Computed values

## Sr15LaTi7IrO32 [No. 6]
r2SCANh results
calculated band gap with spin-orbit coupling: 1.92 eV
density: 5.46 g/cm³
energy above competing phases: -2 meV/atom

## normal spinel magnesium orthostannate [No. 227]
DFT-HSE06 results
calculated band gap with spin-orbit coupling: 3.82 eV
energy above competing phases: 40 meV/atom

## CuTi8Sn7F48 [No. 123]
DFT-HSE06 results
calculated band gap with spin-orbit coupling: 1.79 eV

## Li18Zr9AsN17 [No. 156]
DFT-HSE06 results
calculated band gap with spin-orbit coupling: 2.23 eV

## Zn15Hf16RuO48 [No. 1]
DFT-HSE06 results
calculated band gap with spin-orbit coupling: 2.81 eV
density: 8.36 g/cm³
energy above competing phases: 92 meV/atom

## Ba24Mo7SeO48 [P-1]
r2SCANh results
calculated band gap with spin-orbit coupling: 3.43 eV
density: 6.01 g/cm³
energy above competing phases: 24 meV/atom

## CrNb4V2SiO20 [P-4]
DFT-HSE06 results
calculated band gap with spin-orbit coupling: 3.21 eV

## ZnGa14GeN16 [No. 25]
r2SCANh results
calculated band gap with spin-orbit coupling: 2.56 eV
density: 6.15 g/cm³
energy above competing phases: 21 meV/atom